Calculated properties

According to r²SCAN+rVV10, LaBi2TiO6 (space group No. 156) has a net magnetic moment μ of 0.10 μB/atom.
At the PBEsol level, Sc2Fe17C3 (space group No. 166) (+2.4% axial strain in the [0001] direction) shows a net magnetic moment μ of 1.36 μB/atom.
At the vdW-DF2 level, BaSrTiRuO6 (space group No. 99) (-2.25% (110) biaxial strain, out-of-plane dimension fixed) (remark: doubtful) shows a net magnetic moment μ of 0.04 μB/atom.
At the r²SCAN+rVV10 level, MnFePt3Ni3 (space group No. 115) shows a net magnetic moment μ of 1.30 μB/atom.
At the PBE+D3(BJ) level, HfVS4 (space group No. 187) (+1.6% (0001) biaxial strain) shows a net magnetic moment μ of 0.13 μB/atom.
At the PBE+U level, K4MgNi3F12 (space group Im-3m) shows a net magnetic moment μ of 0.10 μB/atom.
At the r2SCAN level, VPtSi (space group No. 216) (cell parameters taken from VCoSi) shows a net magnetic moment μ of 0.32 μB/atom.
According to PBE, Fe6AgGe4 (space group No. 166) has a net magnetic moment μ of 0.00 μB/atom.
According to PBE, NdB6 (neodymium hexaboride) (space group No. 221) has a net magnetic moment μ of 0.49 μB/atom.
At the WC level, RuAg (space group No. 187) (remark: doubtful) shows a net magnetic moment μ of 0.26 μB/atom.
According to PBE, MoReS3Se (space group P3m1) (+3.6% biaxial strain in the (0001) plane, other dimensions held) has a net magnetic moment μ of 0.07 μB/atom.
According to r2SCAN, Li2IrO3 (lithium iridate) (space group No. 12) has a net magnetic moment μ of 0.17 μB/atom.